{"formula": "CuMg7Sc16O32 (copper magnesium scandium oxide)", "sg": "#215", "xc": "r2SCAN0", "remark": "the magnetic order is undecided", "net moment [μB/atom]": 0.02}